Crystal	Space group	Case	Functional	Remark	Result
NbC	Fm-3m, cubic	fluorine trapped by the carbon vacancy, F coordinated by 6 Nb and 12 C, vacancy formation energy included, F from HF releasing H2, removed C referenced to elemental C	DFT-r2SCAN	not checked against measurements; the defect's cell may have distorted, which slightly raises its energy	dissolution energy neglecting zero-point vibrations 0.16 eV; dissolution energy including zero-point vibrational energy 0.08 eV
W2C	P-31m, trigonal	Hf-for-W substitution	RPBE on r2SCAN geometries	not checked against measurements	Hf impurity formation energy, referenced to bulk Hf and bulk W -1.32 eV
Mo3Al	Pm-3n, cubic	C in an interstitial position, C at the most stable site, with 4 Mo and 2 Al neighbors, relative to diamond	DFT-r2SCAN	not checked against measurements	dissolution energy neglecting zero-point vibrations 2.57 eV
interstitial Sb in amorphous Ta50N32O18	-	largest interstitial voids as initial sites, relaxed, arithmetic mean over sites	RPBE on r2SCAN geometries	not checked against measurements; a learned potential made the glass; the glass settled further at some sites	solution energy with bulk antimony as the reference state 1.58 eV
Ta2AlC	P63/mmc, hexagonal	chlorine trapped by the tantalum vacancy, Cl coordinated by 3 Al and 1 Ta, vacancy formation energy included, Cl from HCl releasing H2, removed Ta referenced to elemental Ta	RPBE on rescaled r2SCAN geometries	not checked against measurements	dissolution energy neglecting zero-point vibrations 4.91 eV; solution energy including r2SCAN zero-point energy 4.90 eV
Mo2C	Pbcn, orthorhombic	Si-for-Mo substitution	RPBE on r2SCAN geometries	not checked against measurements	Si impurity formation energy, referenced to bulk Si and bulk Mo 1.93 eV
NbAl3	I4/mmm, tetragonal	Be-for-Al substitution, energetically preferred site among the inequivalent ones	DFT-r2SCAN	not checked against measurements	Be impurity formation energy, referenced to bulk Be and bulk Al 0.78 eV
MoP	P-6m2, hexagonal	fluorine trapped by the phosphorus vacancy, F coordinated by 6 Mo and 1 P, vacancy formation energy included, F from HF releasing H2, removed P referenced to elemental P	DFT-r2SCAN	not checked against measurements	dissolution energy neglecting zero-point vibrations 3.80 eV; dissolution energy including zero-point vibrational energy 3.73 eV
Ti2AlC	P63/mmc, hexagonal	Nb-for-Al substitution	optB86b-vdW on r2SCAN geometries	not checked against measurements	Nb impurity formation energy, referenced to bulk Nb and bulk Al 1.74 eV
borosilicate glass with an atomic ratio B:Si = 4:15 (modeled as Si30B8O72)	-	one HF molecule, lowest-energy interstitial site of one cell, centre 2.64 Å from the nearest pristine host atom, shortest contact with the host H···O 1.69 Å	PBE0-D3(BJ) on r2SCAN+rVV10 geometries	not checked against measurements; the glass is a bond-switching model	insertion energy (from the gas phase, negative when bound) -0.45 eV
interstitial La atom in borosilicate glass with a B:Si ratio of 4:15	-	+1 charge state, Fermi level at the middle of the gap, averaged over supercells using the most stable site in each	PBEsol on r2SCAN geometries	not checked against measurements; the glass is a bond-switching model	solution energy with bulk lanthanum as the reference state -1.04 eV; E_sol vs. isolated La atom -5.79 eV
IrSi	Pnma	Pd on Si's site, rich limits set by the pure elements or spontaneous vacancies, ignoring other compounds	PBEsol on r2SCAN geometries	not checked against measurements	Pd impurity formation energy in the Ir-rich limit, referenced to bulk Pd 1.55 eV; Pd impurity formation energy in the Si-rich limit, referenced to bulk Pd 3.01 eV
an extra W atom in amorphous SiO2 of ordinary density, built by bond switching	-	charge 0, mean over cells' lowest sites	PBEsol on r2SCAN geometries	not checked against measurements; the glass is a bond-switching model; this method may prefer other sites	solution energy with bulk tungsten as the reference state 5.69 eV; E_sol vs. isolated W atom -3.45 eV
RhSi	Pnma, orthorhombic	Al-for-Si substitution	optB86b-vdW on r2SCAN geometries	not checked against measurements	Al impurity formation energy, referenced to bulk Al and bulk Si 0.13 eV
MoN	Pnma	Bi on Mo's site, rich limits set by the pure elements or spontaneous vacancies, ignoring other compounds	RPBE on r2SCAN geometries	not checked against measurements; the perfect host can distort, which makes this less sure	Bi impurity formation energy in the Mo-rich limit, referenced to bulk Bi 5.71 eV; Bi impurity formation energy in the N-rich limit, referenced to bulk Bi 5.27 eV
Ru2Al3	I4/mmm, tetragonal	Si-for-Ru substitution	DFT-r2SCAN	not checked against measurements; may not be converged with the cell's size	Si impurity formation energy, referenced to bulk Si and bulk Ru 2.20 eV
glassy SnO2	-	one He atom, lowest-energy interstitial site of one cell, centre 1.52 Å from the nearest pristine host atom, shortest contact with the host He···O 2.33 Å	r2SCAN+rVV10	not checked against measurements; a learned potential made the glass; bonds of the glass change	insertion energy (from the gas phase, negative when bound) 0.35 eV; zero-point energy (ZPE) contribution to the energy of solution 0.06 eV
RhAl	Pm-3m, cubic	I in an interstitial position, most stable interstitial site, I with 2 Al + 4 Rh neighbours, Al host atoms relaxed away from ideal sites, relative to gas-phase I2	DFT-r2SCAN	not checked against measurements; the small cell strains the interstitial, raising its energy	dissolution energy neglecting zero-point vibrations 12.53 eV; dissolution energy including zero-point vibrational energy 12.56 eV
Ta4N3	I4/mmm, tetragonal	Fe in an interstitial position, NaCl-derived structure with ordered structural vacancies	optB86b-vdW on r2SCAN geometries	not checked against measurements	E_sol(Fe) vs. bulk Fe 3.34 eV
interstitial Fe in amorphous Al2O3	-	+2 charge state, Fermi level at the middle of the gap, averaged over supercells using the most stable site in each	DD-PBE0 on r2SCAN geometries	not checked against measurements; a learned potential made the glass; the glass settled further in some cells	E_sol vs. isolated Fe atom -4.15 eV
interstitial Ag in amorphous TiO2	-	+1 charge state, Fermi level at the middle of the gap, averaged over supercells using the most stable site in each	HSE06 on r2SCAN geometries	not checked against measurements; a learned potential made the glass	E_sol vs. isolated Ag atom -2.57 eV
Ti2CN	I41/amd, tetragonal	boron trapped by the titanium vacancy, B at Ti vacancy, 1 N and 2 C neighbours, vacancy formation included, B from B2H6 releasing H2, elemental Ti reference	DFT-r2SCAN	not checked against measurements	dissolution energy neglecting zero-point vibrations 5.14 eV; dissolution energy including zero-point vibrational energy 4.83 eV
an extra Ta atom in organosilicate glass (SiCOH) with two methyl groups to three Si	-	charge +1, Fermi level at mid-gap, mean over cells' lowest sites	DFT-r2SCAN	not checked against measurements; the glass is a bond-switching model	solution energy with bulk tantalum as the reference state 3.73 eV; E_sol vs. isolated Ta atom -4.19 eV
MoSi2	I4/mmm, tetragonal	vanadium-for-Si substitution	PBEsol on r2SCAN geometries	not checked against measurements; may not be converged with the cell's size	V impurity formation energy, referenced to bulk V and bulk Si 2.11 eV
TiAlN2	I41/amd	interstitial Ar, most stable site, Ar takes a site of N and pushes that atom out, Ar next to 3 Al and 5 N and 3 Ti, host N displaced off the lattice sites, Ar taken from Ar gas	r2SCAN+rVV10 on rescaled r2SCAN geometries	not checked against measurements; the small cell strains the interstitial, raising its energy	dissolution energy neglecting zero-point vibrations 14.15 eV; solution energy including r2SCAN zero-point energy 14.20 eV
Ni2Al3	P-3m1	interstitial N, most stable site, N next to 4 Al, host Ni displaced off the lattice sites, N taken from N2 gas	DFT-r2SCAN	not checked against measurements; the lowest interstitial has a host atom off its site, which may take a high barrier to reach; in the undisturbed crystal it would dissolve less, bind to vacancies more strongly and perhaps move faster	dissolution energy neglecting zero-point vibrations 0.66 eV; dissolution energy including zero-point vibrational energy 0.67 eV
interstitial Ga in amorphous Ru72B28	-	largest interstitial voids as initial sites, relaxed, arithmetic mean over sites	DFT-r2SCAN	not checked against measurements; a learned potential made the glass	solution energy with bulk gallium as the reference state 0.10 eV
Ni3Si	Pm-3m, cubic	Sn-for-Si substitution, element-rich limits at μi = μi(pure element) or where a vacancy formation energy reaches zero, other compounds neglected	DFT-r2SCAN	not checked against measurements	Sn impurity formation energy in the Ni-rich limit, referenced to bulk Sn -0.14 eV; Sn impurity formation energy in the Si-rich limit, referenced to bulk Sn 1.60 eV
extra Y atom in amorphous fluorosilicate glass (SiOF) with 7% F	-	+3 charge state, Fermi level at the middle of the gap, averaged over supercells using the most stable site in each	HSE06 on r2SCAN geometries	not checked against measurements; the glass is a bond-switching model	E_sol vs. isolated Y atom -3.71 eV
RuTi	Pm-3m, cubic	Au-for-Ti substitution, element-rich limits at μi = μi(pure element) or where a vacancy formation energy reaches zero, other compounds neglected	RPBE on r2SCAN geometries	not checked against measurements; may not be converged with the cell's size	Au impurity formation energy in the Ru-rich limit, referenced to bulk Au 0.66 eV; Au impurity formation energy in the Ti-rich limit, referenced to bulk Au 2.14 eV
ZrC	Fm-3m, cubic	Nb-for-Zr substitution	RPBE on r2SCAN geometries	not checked against measurements	Nb impurity formation energy, referenced to bulk Nb and bulk Zr 0.43 eV
WC	P-6m2, hexagonal	N in an interstitial position, minimum-energy N_C kick-out configuration, N adjacent to 1 C, C host atoms displaced from lattice sites, N from N2 gas	r2SCAN+rVV10 on rescaled r2SCAN geometries	not checked against measurements	dissolution energy neglecting zero-point vibrations 3.81 eV; solution energy including r2SCAN zero-point energy 3.90 eV